Computed values

Al₂NbO₅ [P1̄] (ISPIN = 1) was studied in DFT-r2SCAN, where its volumetric mass density equals 4.70 g/cc and its cohesive energy Ec equals 6.42 eV atom⁻¹.